{"compound": "RbAgHfTe3", "space_group": "P21/m", "method": "r2SCAN+rVV10", "magnetic moment [μB/atom]": 0.00}